Task: estimate the RPBE//rev-vdW-DF2 result for Al(N(CH3)2)2(EtCp) adsorbed on Al-terminated RuAl(100) (remark: the same calculation in rev-vdW-DF2 missed its lab check).
Answer: adsorption energy, with more negative values meaning stronger binding -0.96 eV and reaction energy to form it from solid aluminum and gaseous CH₄, NH₃ and H₂ 11.52 eV

Q: What does HSE06-D3//r2SCAN+rVV10 give for chlorine adatom on bare amorphous Al₂O₃ (coverage 0.90 per nm²) (remark: not checked against measurements; one small patch, and a learned potential made the glass)?
A: The Ead (negative values indicate attraction to the surface) is -1.63 eV and the adsorption energy relative to ½ Cl₂ is -0.31 eV.

Task: estimate the HSE06-D3//r2SCAN+rVV10 result for HNMe2 adsorbed on Si0.5Ge0.5(100), with OH on each dimer's Si and H on its Ge, on alternate sides of the row (coverage 0.82 per nm², intact) (remark: not checked against measurements; one random arrangement of the alloy).
Answer: Ead (negative values indicate attraction to the surface) -0.82 eV

Task: estimate the rev-vdW-DF2//r2SCAN+rVV10 result for ZrCl₄ adsorbed on the α-cristobalite SiO₂ (101) surface with 2.4 OSiMe3 nm⁻² and 2.4 OH nm⁻² (coverage 0.61 per nm², intact) (remark: not checked against measurements; distant slab atoms move, so it may depend on the cell's size; one of several forms of this termination).
Answer: Ead (negative values indicate attraction to the surface) -0.76 eV

Task: estimate the HSE06-D3//r2SCAN+rVV10 result for SF4 adsorbed on Si(100)-(2×1), with one OH and one H on each dimer, and every OH on the same side of the row (coverage 0.85 per nm², intact) (remark: not checked against measurements; at best metastable, as a reacted form is lower in r2SCAN+rVV10).
Answer: Ead (negative values indicate attraction to the surface) -0.44 eV

Task: estimate the r2SCAN+rVV10//rev-vdW-DF2 result for the Cl adatom on Al/Sc-terminated Al₃Sc(111) at an initial N coverage of 12.1 nm⁻² (1.16 nm² cell) (remark: the same calculation in rev-vdW-DF2 missed its lab check on clean surfaces; the surface itself rearranges; the layer rearranges into a lower form than its reference; the layer has a lower arrangement that the search missed; may include a further rebuilding of the surface).
Answer: adsorption energy, with more negative values meaning stronger binding -4.82 eV and adsorption energy difference from the bare surface (positive if weaker) -0.75 eV

Q: What does r2SCAN+rVV10//rev-vdW-DF2 give for HCl on Mo(110) with 8.0 preadsorbed N atoms per nm² (1.12 nm² cell) (remark: the same calculation in rev-vdW-DF2 missed its lab check on clean surfaces; an adsorbed state may be short-lived)?
A: The adsorption energy, with more negative values meaning stronger binding is -0.38 eV.

Q: What does optB88-vdW//rev-vdW-DF2 give for NH-precovered Ir(111) (3.9 NH per nm²) with adsorbed IrF₆ (1.03 nm² cell) (remark: the same calculation in rev-vdW-DF2 missed its lab check on clean surfaces; the layer has a lower arrangement that the search missed; the search may have missed a lower arrangement of the layer)?
A: The adsorption energy, with more negative values meaning stronger binding is -3.24 eV and the adsorption energy difference from the bare surface (positive if weaker) is -0.72 eV.

Task: estimate the RPBE-D3//r2SCAN+rVV10 result for H₂O on the fluorinated (001) surface of monoclinic ZrO₂ carrying 7.5 bridging F atoms per nm² (coverage 0.93 per nm², intact) (remark: not checked against measurements).
Answer: Ead (negative values indicate attraction to the surface) -0.94 eV

Q: What does r2SCAN+rVV10 give for Ti(NMe2)4 adsorbed on Ru(0001), with a quarter layer of O in hcp hollows (2×2) (coverage 0.99 per nm², intact) (remark: not checked against measurements)?
A: The Ead (negative values indicate attraction to the surface) is -2.59 eV.

Q: What does HSE06-D3//r2SCAN+rVV10 give for NH₃/GaN(0001) with OH and H₂O on the top-layer Ga atoms in a 3:1 ratio (coverage 0.95 per nm², intact) (remark: not checked against measurements; the slab has an unscreened polarization field; the surface is metastable, as it has a lower form; at best metastable, as a reacted form is lower in r2SCAN+rVV10)?
A: The Ead (negative values indicate attraction to the surface) is -0.59 eV.

Task: estimate the r2SCAN+rVV10 result for tricarbonyl(2,3-dimethylbutadiene)ruthenium adsorbed on bare θ-TaN(0001), ending in Ta (coverage 1.12 per nm², intact) (remark: this method missed its lab check; the surface is metastable, as it has a lower form).
Answer: Ead (negative values indicate attraction to the surface) -8.23 eV

Task: estimate the r2SCAN+rVV10 result for adsorbed atomic O on substrate-free monolayer MoSe₂ (coverage 0.66 per nm²) (remark: not checked against measurements).
Answer: Ead (negative values indicate attraction to the surface) -2.74 eV and adsorption energy relative to ½ O₂ 0.09 eV

Task: estimate the r2SCAN+rVV10 result for GeH₄ adsorbed on the β-Si₃N₄(0001) surface bearing 6.0 F and 6.0 NH groups per nm² (coverage 0.67 per nm², intact) (remark: not checked against measurements).
Answer: Ead (negative values indicate attraction to the surface) -0.26 eV

Q: What does RPBE//rev-vdW-DF2 give for SiCl₃CH₃ on the Si-terminated C49-TiSi₂(021) surface (a < c < b) (remark: the same calculation in rev-vdW-DF2 missed its lab check)?
A: The adsorption energy, with more negative values meaning stronger binding is 0.17 eV and the E_form using CH₄, SiH₄, HCl and H₂ gases as references is -1.79 eV.

Task: estimate the rev-vdW-DF2 result for CH3 adsorbed on Mo/N-terminated β-Mo2N(001) (remark: this method missed its lab check).
Answer: adsorption energy, with more negative values meaning stronger binding -2.27 eV and E_f (vs. CH₄(g), H₂(g)) 0.19 eV